Simulation summary

At the DD-PBE0 on HSE06 geometries level, Nb replacing Hf complexed with In replacing Hf (Nb(Hf)–In(Hf)) in monoclinic HfO2 [No. 14] (charge -1, spin 1/2, about C1 symmetry, nucleus: Nb with 7 O at 1.94 to 2.27 Å, part of the defect and with the most spin) (remark: transition-metal guests' couplings missed their lab check; the orbital term is left out, and may be large) shows an anisotropic hyperfine constant b of ⁹³Nb (A∥ = a + 2b) of 111 MHz. According to r2SCAN on HSE06 geometries, an O monovacancy complexed with Nb replacing Zr (V(O)–Nb(Zr)) in baddeleyite (ZrO2) (charge -1, spin 1, on the O site with 4 Zr at a mean 2.21 Å, about C1 symmetry, nucleus: Nb with 6 O at 2.12 to 2.27 Å, part of the defect and with the most spin) (remark: transition-metal guests' couplings missed their lab check; the orbital term is left out, and may be large; in a test radical the isotropic part was over 25% off the all-electron value) has an anisotropic hyperfine constant b of ⁹³Nb (A∥ = a + 2b) of 20.7 MHz.